TiNbSi₄ in C2/m, no. 12, neutral niobium-site vacancy (V_Nb), 36-atom cell / DFT-HSE06 / electronic DOS in a window of about ±0.4 eV centered on the Fermi energy: 0.242 states/eV per atom
Sr₃Hg₂Sn₂ in Immm, no. 71 / LDA (VWN) / electronic DOS in a window of about ±0.4 eV centered on the Fermi energy: 0.505 states/eV per atom
Mg₅Zn in R32, no. 155, zinc-site aluminum (Al_Zn), 1 in 8 / WC / electronic DOS in a window of about ±0.4 eV centered on the Fermi energy: 0.340 states/eV per atom
EuCuSb in P6₃/mmc, no. 194, antimony-site germanium (Ge_Sb), 1 in 8 / DFT-PBEsol (remark: doubtful) / electronic DOS in a window of about ±0.4 eV centered on the Fermi energy: 2.564 states/eV per atom